{"compound": "Cd₄Be₃Si₃O₁₂Te", "space_group": "P4̄3n", "method": "r2SCAN shifted to the HSE06 gap", "long-wavelength refractive index": 1.83, "ε∞": 3.34, "refractive index n (λ = 589 nm)": 1.87, "Abbe value": 28, "threshold energy for direct absorption of 1 per micrometer [eV]": 4.28, "theoretical optical absorption onset relative to Eg [eV]": 0.03}